| Formula | Space group | System | expt. | Theory | Remark | Result |
|---|---|---|---|---|---|---|
| beta-tellurium dioxide | - | - | density = 5.7514 g/cm³ (tellurite, orthorhombic, X-ray) | r2SCAN+D4 | - | density 5.73 g/cm³; energy relative to the most stable decomposition products -59 meV/atom |
| sodalite-type Mg4P6N12S | - | - | - | HSE06 | - | calculated E_gap 6.3 eV |
| Si defect model 434165 (extra atoms: 1 C, 2 H) | - | - | - | r²SCAN | - | E − E_start -0.73 eV |
| BaPr4Ni5 | Cmcm | - | - | r²SCAN | - | density 6.77 g/cm³; energy relative to the most stable decomposition products 49 meV/atom; density of states at the Fermi level 0.85 per eV per atom |
| 1T-niobium disulfide | - | (0001) facet | - | PBE | - | work function φ 5.4 eV |
| WSe2 doped to 10^19 cm⁻³ with niobium and grown at 740 °C with the anion chemical potential a fraction 0.7 of the way from the anion-poor to the anion-rich limit | - | - | - | HSE06 defect energies with mass action | in holes, at the solubility limit | base-10 logarithm of the doping limit per cm³ 20.75 |
| Al2H3F3 | R32 | - | - | HSE06 | - | calculated smallest direct gap 5.58 eV |
| Gd2SnI2 | P-3m1 | - | - | r2SCAN+rVV10 | - | calculated isolated monolayer bandgap 0.22 eV |
| Ba2BeBi2 | Ibam | - | - | r2SCAN+rVV10 | - | mean atomic volume 35 Å^3/atom |
| RbScO2 | R-3m | - | - | BEEF-vdW | - | net magnetization 0.0 Bohr magnetons per atom |
| SrPt2Sb2 | P4/nmm | (110) facet | - | r²SCAN | - | surface formation energy 0.7 J m-2 |
| CsNi2Se2 | I4/mmm | - | - | PBE | - | maximum on-site magnetic moment 0.57 μB; saturation magnetisation μ_0M_s 0.00 T; modulus of the electron spin polarization P(E_F) 0.0 %; FM stabilisation energy against the most favourable competing order -6 meV per magnetic atom |